At the HSE06 ΔSCF on r²SCAN+rVV10 geometries level, an O atom (bonded to H and C; donating an H bond to O) of intact adsorbed acetic acid on amorphous InGaZnO4 with 6.9 OH per nm² (coverage 0.86 per nm²) (remark: not checked against measurements; one small patch, and a learned potential made the glass; the surface is metastable, as it has a lower form) shows an O 1s binding energy shift relative to O bonded to H and C in gas-phase AcOH of -1.78 eV.